* surface reaction Al(CH$_3$)$_2$Cl(ads) → Al(CH$_3$)Cl(ads) + CH$_3$(ads) on Al/Ir-terminated IrAl(110) with preadsorbed Ir at a coverage of 15.6 nm⁻², 1.02 nm² of surface per periodic cell: r²SCAN+rVV10//rev-vdW-DF2 (remark: the same calculation in rev-vdW-DF2 missed its lab check on clean surfaces' barriers; a bond is so stretched that an adsorbate may be little more than its pieces; an adsorbed state may be short-lived; it may split as it lands; further bonds break past the saddle) activation energy from the adsorbed reactant 0.41 eV
* a shorted capacitor of tetragonal (P4mm) BaTiO3 (001) between Pt(001) electrodes, 17 cation planes thick, ending in BaO, fcc Pt strained to fit the film, abrupt single-domain model, with Sr in place of all the outermost cations at its top interface, polarized toward the top interface: LDA on r²SCAN+rVV10 geometries (remark: not checked against measurements) out-of-plane electric field E$_z$ inside the film (negative if antiparallel to P) -0.5 MV/cm
* diamond-cubic Ge (space group Fd-3m), substitutional C atom complexed with a substitutional C atom, net spin moment: 0 μB for charge -2, 1 μB for charge -3, metastable defect configuration for charge -2: HISS (remark: the pair isn't bound at some charges; this method missed its lab check) (2-/3-) CTL above the VBM 0.78 eV, (2-/3-) CTL below the CBM 0.28 eV
* C$_2$O$_4$²⁻ coordination to aqueous [La(C$_2$O$_4$)(H$_2$O)$_7$]⁺ forming [La(C$_2$O$_4$)$_2$(H$_2$O)$_4$]⁻ with loss of 3 H$_2$O, ligand, in any protonation state: oxalate: r²SCAN-D4/SMD//B3LYP-D4 with no outer waters (remark: the same calculation in ωB97M-V/SMD missed its lab check; the method's mean absolute error on like measurements is 10.1 log units) binding constant expressed as log10 K at 25 °C 8.3
* 3C-SiC (space group F-43m), vanadium incorporated on the Si sublattice, 3C polytype, charge 0, spin 1/2, about D2d symmetry, nucleus: C with 3 Si at 1.87 to 1.88 Å and 1 V at 1.96 Å, 1.96 Å from the atom with the most spin, mean of 4 alike: r²SCAN on HSE06 geometries spin density integrated over the atom's Voronoi cell -0.011 electrons
* Ga-Zn-O in the amorphous phase (Ga:Zn at. ratio 1:5), O atom (neighbours Ga at 1.90 Å (which has 4 O), Zn at 1.96 Å (4 O), Zn at 1.98 Å (4 O), Zn at 2.36 Å (5 O)), pristine structure from quench run 4, 1 eV line broadening, absolute energy scale set by the measured peak of ZnO: r²SCAN with a full core hole (remark: such values missed their lab check; a learned potential made the glass) O K-edge onset energy (σ = 0.25 Mb) 532.42 eV, intensity-weighted mean energy of the O K-edge absorption (528–548 eV) 538.43 eV, energy position of peak 1 of 2 in the O K-edge X-ray absorption near-edge structure 534.4 eV, O K-edge absorption peak energy (2nd of 2 peaks) 542.5 eV
* (001) SnF$_4$ surface, reaction Sn(CH3COO)4* → Sn vacancy + Sn(CH3COO)4(g) at a top Sn atom (originally bonded to 6 F), simulation cell with a 1.65 nm² cross-section parallel to the surface: RPBE//r²SCAN+rVV10 (remark: not checked against measurements) ΔE$_{des}$ of the etch product 0.78 eV
* H-terminated diamond(111), with one H on each top C atom, ordered monolayer of the alkene C20H40 (C-H* + R-CH=CH2 → C-CH2CH2R*, R = octadecyl): rev-vdW-DF2 (remark: not checked against measurements; a small difference, which magnifies errors) ΔE$_{rxn}$ per additional molecule for a coverage change from 3.65 to 4.56 nm⁻² (exothermic if negative) -2.4 eV, ΔE$_{rxn}$ per additional molecule for a coverage change from 4.56 to 5.21 nm⁻² (exothermic if negative) -1.7 eV